DFT results

## orthorhombic BaSrMg3O5 (space group Imm2, orthorhombic)
WC results
remark: doubtful: it includes the strain energy of another functional's geometry
energy of mixing from Sr2Mg3O5 and Ba2Mg3O5 in the Immm structure: 9.963 meV/atom

## orthorhombic CdPb3S2Se2 (space group Pmm2, orthorhombic)
DFT-PBEsol results
volume: 25.5 Å³ per atom

## tetragonal Pt2CuAl (space group P4/mmm, tetragonal)
PET-MAD-S 1.6 (machine-learned potential) results
volume: 13.9 Å³ per atom

## orthorhombic InSn2 (space group Pnnm, orthorhombic)
DFT-PBEsol results
theoretical band gap: 0.00 eV